{"compound": "Sr2Cu4AsSb3", "space_group": "#115", "system": "V_{Sr}⁰, 30-site supercell", "method": "r2SCAN", "average outward displacement of the defect's nearest neighbors [Å]": -0.017, "maximum change in position of a host atom [Å]": 0.091}